formula & symmetry & method & effective paramagnetic moment μ$_{eff}$ of the isolated f-electron ion at 300 K [μB] \\
\hline
perovskite praseodymium scandate & - & the free ion's multiplets & 3.6 \\
cubic europium rhodium boride (EuRh$_{3}$B) & Pm-3m & the free ion's multiplets & 3.1 \\
KEuAsSe3 & P21/c & the free ion's multiplets & 7.9 \\
orthorhombic gadolinium zirconium oxide (Gd$_{2}$ZrO$_{5}$) & Cmcm & the free ion's multiplets & 7.9 \\